At the HLE16 level, the sodium yttrium osmium hydride NaYOsH6 [No. 216] shows a mean electronic relative permittivity of 4.927, a long-wavelength refractive index (mean over directions) of 2.220 and a birefringence (extraordinary less ordinary index) of 0.000.

At the r²SCAN level, GaAl5As6 [P3m1] shows a lowest optical phonon at the zone centre (negative if imaginary) of 45.20 cm⁻¹, a mean lattice thermal conductivity at 300 K of 52.43 W/(m K), a lattice thermal conductivity across the c axis at 300 K of 60.21 W/(m K) and a mean lattice thermal conductivity at 300 K with a single isotope of each element of 52.83 W/(m K).

At the PET-OMAD-S+D3(BJ) (machine-learned potential) level, SrCuInSe3 [P21/m] shows a shear modulus (Hill average) of 27.02 GPa, a Young's modulus (Hill average) of 68.91 GPa, a Poisson's ratio (Hill average) of 0.275, a longitudinal speed of sound in a polycrystal of 3.771 km/s, a transverse speed of sound in a polycrystal of 2.099 km/s and an elastic Debye temperature of 245.8 K.

At the PBEsol+D3 level, the barium strontium antimonide BaSr2Sb2 [No. 164] shows a hole mass (harmonic mean over directions) of 0.229 m_e.

At the r²SCAN level, Cu2Au2Ag intermetallic [No. 15] ((001) biaxial strain, ε = -0.75%) shows a longest distance from Ag to its first shell of neighbours of 2.858 Å and a strain normal to the (001) plane of 0.840 %.

At the GGA-PBEsol level, GaIn4AsSb4 [No. 44] (at a pressure of 1.5 GPa) shows a volume of 31.1 Å³ per atom.

At the r²SCAN level, RuB [P-6m2] shows a lattice constant a of 2.859 Å, a lattice constant c of 2.847 Å, a density of 9.216 g/cm³, a mean distance to the nearest neighbour of 2.180 Å and a shortest distance from Ru to another atom of 2.180 Å. In experiments on it, a = 2.852, c = 2.855 Å (WC type).

According to r²SCAN, the gallium oxide GaO [No. 71] (at a pressure of 4 GPa) (remark: without LO-TO splitting) has a highest zone-center phonon frequency of 611 cm⁻¹.

According to PET-OMAD-S (machine-learned potential), the lithium lead sulfide Li2Pb2S3 [No. 12] has a shear modulus (Hill average) of 17.18 GPa, a Young's modulus (Hill average) of 42.66 GPa, a Poisson's ratio (Hill average) of 0.241, a longitudinal speed of sound in a polycrystal of 3.010 km/s, a transverse speed of sound in a polycrystal of 1.757 km/s and an elastic Debye temperature of 206.0 K.

At the r²SCAN level, Ga4PSb3 [No. 8] ((001) biaxial strain, ε = -1.6%) shows a density of states within about 0.2 eV of the Fermi level of 0.015 states/eV per atom, an energy relative to the unstrained cell of 5.051 meV/atom and a mean in-plane stress, positive in tension of -1.958 GPa.

According to HSE, the calcium tin oxide Ca2SnO4 [No. 55] (at a pressure of 12 GPa) has a calculated band gap of 4.89 eV. When Ca2SnO4 (Pbam) at ambient pressure is measured, the band gap is 5.05 eV.

According to LDA, the silver aluminum oxide AgAlO2 [No. 122] has a lowest optical phonon at the zone centre (negative if imaginary) of 51.43 cm⁻¹.

At the LDA level, AgGaCl4 [I-4] (remark: doubtful: it relaxed to a cell whose proportions differ from the given one's by over 8%) shows a formation energy of -1.04 eV per atom.

According to PET-OMat-S (machine-learned potential), Hg4SeTe3 [No. 6] has a shear modulus (Hill average) of 12.65 GPa, a Young's modulus (Hill average) of 33.92 GPa, a Poisson's ratio (Hill average) of 0.340, a longitudinal speed of sound in a polycrystal of 2.652 km/s, a transverse speed of sound in a polycrystal of 1.306 km/s and an elastic Debye temperature of 133.0 K.

According to MVS, Lu2S2BrI [Pmm2] has a hole mass (harmonic mean over directions) of 0.570 m_e.

At the r²SCAN+D3(BJ) level, rock-salt MgSe (ε_[001] = +1.2%, uniaxial) shows a volume of 20.2 Å³ per atom.